Crystal, Symmetry, Method, Remark, Electronic DOS in a window of about ±0.4 eV centered on the Fermi energy [states/eV per atom]
Cu₄ZnAl, C2/m, HSE06 hybrid DFT, doubtful, 0.215
La₆Al₇, R3̄m, SOGGA, -, 0.730